DFT results

transition-state theory on ωB97M-V//r2SCAN+rVV10 gives the reaction O-H* + ZnEt2 → O-ZnEt* + C2H6 (ZnEt2 = diethylzinc) at a full inhibitor layer of (dimethylamino)trimethylsilane (bound by SiMe3(NMe2) + H* → SiC3H9* + C2H7N; 2.5 per nm²) on amorphous HfO2 with 6.7 OH per 100 Å² of surface (at a gas pressure of 10 Pa, in a 1.19 nm² simulation cell) (remark: not checked against measurements; one patch of a glass that a learned potential made; with estimated vibrations) a log10 of the net rate per site in s⁻¹ at 150 °C, for this reaction in the absence of competing ones of -1.2, a log10 of the net rate per site in s⁻¹ at 250 °C, for this reaction in the absence of competing ones of -1.4 and a log10 of the net rate per site in s⁻¹ at 350 °C, for this reaction in the absence of competing ones of -1.4.

rev-vdW-DF2//r2SCAN+rVV10 gives the reaction Ru(tmm)(CO)3 → Ru(CO)3* + tmm* (Ru(tmm)(CO)3 = tricarbonyl(trimethylenemethane)ruthenium) on W(110), with half a layer of O in threefold hollows (2×1) (1.13 nm² cell) (remark: r2SCAN+rVV10 missed its lab check on barriers; a structure isn't fully relaxed; the saddle covers only part of the step; the saddle may be that of another motion) an energy of the transition state with respect to the separated reactants of 0.22 eV.

rev-vdW-DF2//r2SCAN+rVV10 gives the reaction C4H7O* + H2O → butanal + OH* at a full inhibitor layer of butanal (bound by butanal → C4H7O* + ½ H2; 5.6 per nm²) on bare (100) face of TiN (A = 1.78 nm² per cell) (remark: r2SCAN+rVV10 missed its lab check on layers' densities and losses) an energy of the transition state with respect to the separated reactants of -0.31 eV and a reaction energy from the separated reactants to the separated products, with the surface annealed of -0.22 eV.

transition-state theory on r2SCAN+rVV10 gives HfCl4 adsorbed on a full inhibitor layer of (dimethylamino)trimethylsilane (bound by SiMe3(NMe2) → SiC3H9* + C2H6N*; 1.1 per nm²), less one molecule per cell, on (0001)-oriented Ru with a (2×2) superstructure of hcp-bound O (one O per four surface Ru atoms) (A = 1.76 nm² per cell) (remark: not checked against measurements; with estimated vibrations) an Arrhenius E_des for intact molecular desorption at 250 °C of 2.96 eV, a lg(A/s⁻¹) for desorption of the undissociated molecule, T = 250 °C of 17.3, a common logarithm of k_des in s⁻¹ for the molecularly adsorbed species leaving intact at 150 °C of -18.0, a common logarithm of k_des in s⁻¹ for the molecularly adsorbed species leaving intact at 250 °C of -11.2 and a common logarithm of k_des in s⁻¹ for the molecularly adsorbed species leaving intact at 350 °C of -6.7.

transition-state theory on ωB97M-V//r2SCAN+rVV10 gives tris(acetylacetonato)iridium adsorbed on a-Si3N4 with 4.3 NH2/nm² and 4.3 NH/nm² (at a gas pressure of 10 Pa, in a 2.33 nm² simulation cell) (remark: not checked against measurements; one patch of a glass that a learned potential made; the slab has a lower form) a log10 θ_mol,eq (fractional, non-reactive) at 250 °C of -4.9.

transition-state theory on ωB97M-V//r2SCAN+rVV10 predicts that the reaction Ru(tmm)(CO)3 → Ru(tmm)(CO)2* + CO (Ru(tmm)(CO)3 = tricarbonyl(trimethylenemethane)ruthenium) at a full inhibitor layer of (dimethylamino)dimethyl(octyl)silane (bound by SiMe2(nOct)(NMe2) + H* → SiC10H23* + C2H7N; 2.8 per nm²), less one molecule per cell, on amorphous SiO2 with 4.1 OH per 100 Å² of surface (at a gas pressure of 10 Pa, in a 1.45 nm² simulation cell) (remark: not checked against measurements; an unconfirmed saddle; one patch of a glass that a learned potential made; the reference layer relaxed to a lower form; the slab has a lower form; with estimated vibrations) has an Arrhenius activation energy of the reaction from the adsorbed state at 250 °C of 1.71 eV, a log10(k/s⁻¹) from the adsorbed state at 250 °C of -4.5, a common logarithm of the rate coefficient for the reverse process (per second) at 250 °C of 8.4 and a log10 of the reactive sticking coefficient at 250 °C of -15.6.

optB88-vdW//r2SCAN+rVV10 gives the reaction [C6H6N]* + Ru(dmpd)2 → dmpd* + [C6H6N]Ru(dmpd) (Ru(dmpd)2 = bis(2,4-dimethylpentadienyl)ruthenium) at a full inhibitor layer of aniline (bound by aniline → C6H6N* + ½ H2; 5.4 per nm²), less one molecule per cell, on clean Cu(111) surface (A = 1.48 nm² per cell) (remark: not checked against measurements; a surface atom is drawn up, over an unknown barrier) a reaction energy including product desorption, relative to the separated reactants of 3.15 eV.

transition-state theory on r2SCAN+rVV10 predicts that the reaction Ru(EtCp)2 → Ru(EtCp)* + EtCp* (Ru(EtCp)2 = bis(ethylcyclopentadienyl)ruthenium) at a full inhibitor layer of butanethiol (bound by BuSH → C4H9S* + ½ H2; 7.0 per nm²) on clean Rh(111) surface (at a gas pressure of 10 Pa, in a 0.99 nm² simulation cell) (remark: not checked against measurements; a surface atom is drawn up, over an unknown barrier; from a constrained structure, not a true saddle; r2SCAN+rVV10's magnetism here may be an artefact; the top may be a constrained point on the way into the layer; with estimated vibrations) has an Arrhenius activation energy of the reaction from the adsorbed state at 250 °C of 5.00 eV, a log10(ν / s⁻¹) of the reaction out of the adsorbed state at 250 °C of 13.0, a log10(k/s⁻¹) from the adsorbed state at 250 °C of -35.1 and a log10 of the reactive sticking coefficient at 250 °C of -48.6.